According to DFT-r2SCAN, an O vacancy (charge +1; the missing O was bonded to 1 Ga and 2 Zn; nearest metals Ga at 1.5 Å, Zn at 2.0 Å, Zn at 2.0 Å, Ga at 2.9 Å and Ga at 3.0 Å) in non-crystalline InGaZnO<sub>4</sub> formed by cooling at 3 kelvin per picosecond (remark: not checked against measurements; a learned potential made the glass; this form is never the stable one in HSE06) has an RMS field spread σ<sub>B</sub> of the whole In, Ga and H EPR hyperfine pattern about its center of gravity of 79.8 mT, a standard deviation of the complete electron paramagnetic resonance line shape from hyperfine coupling to all indium, gallium and hydrogen nuclei but the single largest contributor of 23.0 mT and a spin participation number divided by the number of atoms in the cell (N ≈ 170) of 0.046.